Crystal	Space group	Case	Method	Tensile surface stress averaged over directions [N/m]
AuCu3-type Sn3Yb (110) surface	-	outermost layer half a plane of YbSn, subsurface 2 Sn	DFT (r2SCAN)	0.8
triclinic Nb2S11Tl4 (110) surface	P-1, no. 2	outermost layer TlS3, subsurface Tl	r2SCAN+rVV10	0.1
MnP-type WP	Pnma	(101) surface, ending in P over P and W	DFT (r2SCAN)	2.0
MnIn2Zr2S6	C2/m	(001) surface, ending in half a plane of In over 3 S	DFT (r2SCAN)	0.1
half-Heusler NiSbZn (100) surface	-	outermost layer half a plane of Ni, subsurface ZnSb	DFT (r2SCAN)	0.5
orthorhombic Sm3Tl5 (110) surface	Cmcm, no. 63	outermost layer Tl, subsurface Tl and 2 Sm	DFT (r2SCAN)	0.5
BaIr2P2	I4/mmm	(101) surface, ending in P over Ir	DFT (r2SCAN)	-0.2
orthorhombic B4NiSc (010) surface	Pbam, no. 55	outermost layer B, subsurface B and Sc	DFT (r2SCAN)	2.0
tetragonal ordered InAs0.5P0.5 (001) surface	I-42d, no. 122	outermost layer half a plane of In, subsurface AsP	r2SCAN+rVV10	0.3
rhombohedral Ba2ClN (10-11) surface	R-3m, no. 166	outermost layer half a plane of Cl, subsurface Ba	r2SCAN+rVV10	1.0
TbCo2Si2	I4/mmm	(101) surface, ending in half a plane of Tb over Co	DFT (r2SCAN)	0.6
orthorhombic Ru3Sc2Ta (010) surface	Cmmm, no. 65	outermost layer Sc, subsurface Ru	DFT (r2SCAN)	0.8
orthorhombic AuEuIn2 (021) surface	Cmcm, no. 63	outermost layer Eu, subsurface In	DFT (r2SCAN)	1.3
monoclinic AsH4NO2 (100) surface	P2_1/c, no. 14	outermost layer H, subsurface NH2O	r2SCAN+rVV10	0.1
orthorhombic Ge2Ni (110) surface	Cmce, no. 64	outermost layer Ge, subsurface Ni	DFT (r2SCAN)	2.3
LiTaO3	Pnma	(011) surface, ending in O over half a plane of Li and TaO	DFT (r2SCAN)	-2.9